{"compound": "ilmenite-type MgGeO₃", "space_group": "R3̄, no. 148", "system": "Li_{Mg}", "method": "r2SCAN with HSE06 band edges", "remark": "further charges may be stable", "ZPL of the conduction-band-to-defect transition (initial charge state 0) [eV]": 4.43, "lattice reorganization energy λ (e⁻ capture, initial q = 0) [eV]": 1.26, "average phonon energy for electron capture in charge state 0 [meV]": 64, "lower limit on the Huang–Rhys factor for electron capture by a center of charge 0": 19.8, "classical CC-diagram barrier to nonradiative electron trapping by a defect of charge 0 [eV]": 1.98, "emission maximum assuming radiative electron capture by a center of charge 0 [eV]": 3.17}
{"compound": "RbF·H₂O(1 0 0)", "space_group": "Pnma, no. 62", "system": "Rb-terminated, with F beneath, from the bulk band edges", "method": "DFT (r2SCAN)", "ionization energy [eV]": 5.73}
{"compound": "SnGe3O8", "space_group": "Immm", "system": "interstitial Ge", "method": "DD-RSH-CAM", "remark": "further charges may be stable", "trap level Et − Ev (+4/+2) [eV]": 3.18, "trap depth Ec − Et (+4/+2) [eV]": 1.48, "trap level Et − Ev (+2/+1) [eV]": 4.59, "trap depth Ec − Et (+2/+1) [eV]": 0.07, "trap level Et − Ev (+1/0) [eV]": 4.64, "donor ionization energy (+1/0) [eV]": 0.02}
{"compound": "CaFeO₂", "space_group": "P4̄2₁m, no. 113", "system": "V_{Fe}⁰, Fe-rich limit", "method": "r2SCAN+U", "defect formation enthalpy ΔHf [eV]": 2.29}
{"compound": "Ag₂CuPS₄", "space_group": "I4̄, no. 82", "system": "V_{Ag}⁰, Ag-rich chemical potential, lattice site 2c, frac. coords. [0, 0.5, 0.25]", "method": "DFT (r2SCAN)", "defect formation enthalpy ΔHf [eV]": 0.44}
{"compound": "antiperovskite Sc₃InN", "system": "Te at infinite dilution", "method": "DFT (r2SCAN)", "remark": "it replaces In; with a chemical potential of -1.95 eV for the replaced atom", "E_sol relative to the pure solute element [eV]": -1.29}
{"compound": "HfSe₂S(0 0 1)", "space_group": "P2₁/m, no. 11", "system": "terminated by 2 Se, with Hf beneath", "method": "r2SCAN+rVV10", "Δz of surface Se (positive away from the slab center) [Å]": 0.01}
{"compound": "K₂Na₃SiP₃(1 0 0)", "space_group": "Pnma, no. 62", "system": "K-terminated, with Na beneath, from the bulk band edges", "method": "r2SCAN+rVV10", "ionization energy [eV]": 2.56}
{"compound": "RbLiPbS2", "space_group": "C2/m", "method": "hybrid DFT (HSE06)", "calculated single-layer band gap [eV]": 2.97}
{"compound": "AgTaS3", "space_group": "Cmcm", "system": "(021) surface, ending in half a plane of Ag over S", "method": "DFT (r2SCAN)", "mean in-plane tensile surface stress [N/m]": 0.9}
{"compound": "Ag₂BeSnSe₄", "space_group": "I4̄, no. 82", "system": "electron self-trapping", "method": "r2SCAN+rVV10", "remark": "no self-trapped carrier was found", "trapping energy E_trap [eV]": 0.00}
{"compound": "Mg₃TeO₆", "space_group": "R3, no. 146", "system": "Hᵢ", "method": "hybrid DFT (HSE06)", "trap level Et − Ev (+1/0) [eV]": 4.12, "donor ionization energy (+1/0) [eV]": 0.91, "acceptor ionization energy (0/-1) [eV]": 4.14, "trap depth Ec − Et (0/-1) [eV]": 0.90}